First-principles data

With DFT-PBE, we obtain for Ba2AlPSe6 (P4/mmm) (on the lattice of Ba2AlVSe6) a nearest-neighbor distance averaged over all atoms of 2.705 angstrom and an average distance from the P site to its 6 nearest neighbors of 2.502 angstrom.

With DFT-PBE, we obtain for indium monoselenide (I4/mcm, no. 140) (lattice fixed to that of InTe) a nearest-neighbor distance averaged over all atoms of 2.913 angstrom and an average distance from the Se site to its 2 nearest neighbors of 2.678 angstrom.

Calculations on a 2D sheet of TaReSe₄ with DFT-PBEsol yield a nearest-neighbor distance averaged over all atoms of 2.517 angstrom, a thickness excluding van der Waals radii of 3.405 angstrom, a unit cell dimension a of 3.299 angstrom, a b of 5.704 angstrom and an average distance from the Re site to its 6 nearest neighbors of 2.513 angstrom.

Calculations on InGaSb2 (P3m1) (-3% biaxial strain in the (0001) plane, other dimensions held) with DFT-PBE yield a nearest-neighbor distance averaged over all atoms of 2.696 angstrom, a minimum first-shell distance around Sb of 2.666 angstrom and a longest center-to-vertex distance in the Sb coordination polyhedron of 2.833 angstrom.

Calculations on rock-salt sodium fluoride (Fm-3m, no. 225) (under +4.5% shear between [001] and [110]) with DFT-PBE yield a nearest-neighbor distance averaged over all atoms of 2.358 angstrom, a minimum first-shell distance around Na of 2.358 angstrom and a longest center-to-vertex distance in the Na coordination polyhedron of 2.359 angstrom.

Calculations on tetragonal BiOCl (P4/nmm) (+4.5% uniaxial strain along [110], other dimensions held) with PBE+D3(BJ) yield a nearest-neighbor distance averaged over all atoms of 2.591 angstrom, a minimum first-shell distance around O of 2.354 angstrom and a longest center-to-vertex distance in the O coordination polyhedron of 2.354 angstrom.

Calculations on a 2D sheet of W₃MoS₈ (uniaxially strained in-plane by -1%, normal to a shortest lattice vector) with DFT-PBEsol yield a nearest-neighbor distance averaged over all atoms of 2.390 angstrom, a thickness excluding van der Waals radii of 3.141 angstrom, a minimum first-shell distance around Mo of 2.389 angstrom, a longest center-to-vertex distance in the Mo coordination polyhedron of 2.397 angstrom and a resulting in-plane strain in the transverse direction of 0.218 %.

With DFT-PBEsol, we obtain for Zn4S2SeTe (Pmm2) (-3% biaxial strain in the (010) plane, other dimensions held) a nearest-neighbor distance averaged over all atoms of 2.352 angstrom, a minimum first-shell distance around Se of 2.388 angstrom and a longest center-to-vertex distance in the Se coordination polyhedron of 2.400 angstrom.

Calculations on TiCrCo₄ (F-43m, no. 216) (-2.25% biaxial strain in (001), no Poisson relaxation) with DFT-PBE yield a nearest-neighbor distance averaged over all atoms of 2.417 angstrom, a minimum first-shell distance around Cr of 2.692 angstrom and a longest center-to-vertex distance in the Cr coordination polyhedron of 2.829 angstrom.

With PBE+D3(BJ), we obtain for Li₂PNbS₆ (R3, no. 146) (under uniaxial strain of +2% in the [1-100] direction, other dimensions fixed) a nearest-neighbor distance averaged over all atoms of 2.174 angstrom, a minimum first-shell distance around Li of 2.402 angstrom and a longest center-to-vertex distance in the Li coordination polyhedron of 2.444 angstrom.

With DFT-PBE, we obtain for a sheet of In2SeS (+1% biaxial strain in its plane) a nearest-neighbor distance averaged over all atoms of 2.621 angstrom, a thickness excluding van der Waals radii of 5.235 angstrom, a minimum first-shell distance around S of 2.577 angstrom and a longest center-to-vertex distance in the S coordination polyhedron of 2.577 angstrom.

With DFT-PBEsol, we obtain for Pb3ZrTi2O9 (Cm) (+1% biaxial strain in the (001) plane, other dimensions held) a nearest-neighbor distance averaged over all atoms of 2.015 angstrom, a minimum first-shell distance around Zr of 1.972 angstrom and a longest center-to-vertex distance in the Zr coordination polyhedron of 2.309 angstrom.

With DFT-PBEsol, we obtain for Mn₄SnN₄ (P-43m, no. 215) (lattice fixed to that of Cu₄SnN₄) (remark: doubtful) a nearest-neighbor distance averaged over all atoms of 1.922 angstrom and an average distance from the Mn site to its 4 nearest neighbors of 1.941 angstrom.

Calculations on LiPSe₂ (Cm, no. 8) (lattice fixed to that of LiAsSe₂) with DFT (LDA) yield a nearest-neighbor distance averaged over all atoms of 2.364 angstrom and an average distance from the P site to its 4 nearest neighbors of 2.507 angstrom.

Calculations on CdSnO2 (P4mm) with rev-vdW-DF2 yield a nearest-neighbor distance averaged over all atoms of 2.224 angstrom, a unit cell dimension a of 3.973 angstrom and an average distance from the Cd site to its 4 nearest neighbors of 2.235 angstrom.

Calculations on stannite-type CZTS (+2.4% biaxial strain in (100), no Poisson relaxation) with DFT-PBE yield a nearest-neighbor distance averaged over all atoms of 2.381 angstrom, a minimum first-shell distance around Cu of 2.355 angstrom and a longest center-to-vertex distance in the Cu coordination polyhedron of 2.357 angstrom.

With DFT-r2SCAN, we obtain for Ge₂Sb₂S₂Te₃ (Cm, no. 8) (at 6 GPa) (remark: doubtful) a nearest-neighbor distance averaged over all atoms of 2.637 angstrom and a minimum first-shell distance around Sb of 2.533 angstrom.

With DFT-PBE, we obtain for Ti₂NBr (Pmm2, no. 25) (+1.5% biaxial strain in (001), no Poisson relaxation) a nearest-neighbor distance averaged over all atoms of 2.312 angstrom, a minimum first-shell distance around Br of 2.711 angstrom and a longest center-to-vertex distance in the Br coordination polyhedron of 3.412 angstrom.

Calculations on a sheet of SnPtSe4 (+1% biaxial strain in its plane) with DFT-PBEsol yield a nearest-neighbor distance averaged over all atoms of 2.546 angstrom, a thickness excluding van der Waals radii of 2.968 angstrom, a minimum first-shell distance around Sn of 2.703 angstrom and a longest center-to-vertex distance in the Sn coordination polyhedron of 2.714 angstrom.

Calculations on InAlCO (P3m1, no. 156) (+2.4% biaxial strain in (0001), no Poisson relaxation) with DFT-PBEsol yield a nearest-neighbor distance averaged over all atoms of 2.015 angstrom, a minimum first-shell distance around Al of 1.924 angstrom and a longest center-to-vertex distance in the Al coordination polyhedron of 2.062 angstrom.

With DFT-PBEsol, we obtain for Ti₆CN₅ (P2/m, no. 10) (under +3.38% shear between [010] and [100]) a nearest-neighbor distance averaged over all atoms of 2.086 angstrom, a minimum first-shell distance around Ti of 2.077 angstrom and a longest center-to-vertex distance in the Ti coordination polyhedron of 2.150 angstrom.

With DFT-r2SCAN, we obtain for Ta₅V₂C₆Si (R3m, no. 160) (+3% biaxial strain in (0001), no Poisson relaxation) a nearest-neighbor distance averaged over all atoms of 2.237 angstrom, a minimum first-shell distance around Si of 2.845 angstrom and a longest center-to-vertex distance in the Si coordination polyhedron of 3.200 angstrom.

With DFT-PBEsol, we obtain for Ga₄PAs₂Sb (Cm, no. 8) (lattice fixed to that of In₄PAs₂Sb) a nearest-neighbor distance averaged over all atoms of 2.589 angstrom and an average distance from the Ga site to its 4 nearest neighbors of 2.661 angstrom.

Calculations on IrPtSi4 (P4/mmm) (+4.5% shear strain between [100] and [001]) with DFT-PBE yield a nearest-neighbor distance averaged over all atoms of 2.471 angstrom, a minimum first-shell distance around Si of 2.461 angstrom and a longest center-to-vertex distance in the Si coordination polyhedron of 2.944 angstrom.